[r2SCAN+U] TiO [P63/mmc]: G = 150 GPa, tensile modulus = 343 GPa
[r2SCAN+rVV10] Ag2SiSeS2 [Cmc21]: G = 13 GPa, tensile modulus = 37 GPa
[r²SCAN] IrGe [P63/mmc]: G = 78 GPa, tensile modulus = 209 GPa
[r²SCAN] Ta5Ru3 [Im-3m]: G = 92 GPa, tensile modulus = 246 GPa
[r²SCAN] Cs3SrBiZrTe3 [P21/c]: G = 5 GPa, tensile modulus = 12 GPa
[r²SCAN] La2BiHfO4 [P4/mmm]: G = 48 GPa, tensile modulus = 125 GPa
[r²SCAN] Ba2SrTe3 [Immm]: G = 19 GPa, tensile modulus = 48 GPa
[r2SCAN+rVV10] NaPrSnSe3 [C2]: G = 25 GPa, tensile modulus = 63 GPa
[r2SCAN+rVV10] InGeS3 [P-31m]: G = 19 GPa, tensile modulus = 49 GPa
[r²SCAN] Zr3BeB5 [P-62m]: G = 218 GPa, tensile modulus = 491 GPa
[r²SCAN] NaCuO [Cmme]: G = 26 GPa, tensile modulus = 68 GPa
[r²SCAN] CaSm2Ni2 [R-3m]: G = 12 GPa, tensile modulus = 33 GPa
[PBEsol] HfN (hafnium nitride) [P63/mmc]: G = 173 GPa, tensile modulus = 430 GPa [expt.: HfN (Fm-3m): Young's modulus 420 GPa (ceramic, 298 K, stoichiometric, porosity unknown); HfN (rock salt, Fm-3m): shear modulus 174 GPa]
[r2SCAN+rVV10] Sb5Se8 [F-43m]: G = 4 GPa, tensile modulus = 12 GPa
[r2SCAN+rVV10] Pt5Hf4SnS20 [C2/m]: G = 22 GPa, tensile modulus = 57 GPa
[r2SCAN+U] Cu2Nb4O11 [P21]: G = 55.3 GPa, tensile modulus = 148 GPa
[PBEsol] TaAlB4 [P6/mmm]: G = 182 GPa, tensile modulus = 433 GPa
[r²SCAN] imiterite Ag2HgS2: G = 13 GPa, tensile modulus = 37 GPa
[r²SCAN] YTe2 [P4/nmm]: G = 26 GPa, tensile modulus = 69 GPa
[r2SCAN+U] Mg4W2O9 [C2/c]: G = 77 GPa, tensile modulus = 198 GPa
[PBEsol] Ti3N5 [P4/mmm]: G = 99 GPa, tensile modulus = 256 GPa
[r²SCAN] AgHgZnInSeS3 [P1]: G = 18 GPa, tensile modulus = 50 GPa
[r²SCAN] KSrBi2O6 [I-42m]: G = 64 GPa, tensile modulus = 163 GPa
[r²SCAN] LiYFeH6 [F-43m]: G = 53 GPa, tensile modulus = 130 GPa
[r2SCAN+U] Zn3MoO4 [P42/mmc]: G = 39 GPa, tensile modulus = 106 GPa
[r²SCAN] pyrite-type tin dioxide [Pa-3]: G = 117 GPa, tensile modulus = 301 GPa [expt.: SnO2 (P42/mnm): shear modulus 101.7 GPa, Young's modulus 230 GPa (typical, dense ceramic)]
[r²SCAN] Ra2Ge [Pnma]: G = 12 GPa, tensile modulus = 30 GPa
[r²SCAN] LiLaPt2O4 [P42/mmc]: G = 58 GPa, tensile modulus = 153 GPa
[r²SCAN] HfAlB4 [P6/mmm]: G = 146 GPa, tensile modulus = 357 GPa
[r²SCAN] MnAg3 [P4/nmm]: G = 35 GPa, tensile modulus = 93 GPa
[r²SCAN] ordered WIrIn0.5Ga0.5 [P-4m2]: G = 78.7 GPa, tensile modulus = 211 GPa
[r2SCAN+U] TiV2O7 [Pa-3]: G = 38 GPa, tensile modulus = 96 GPa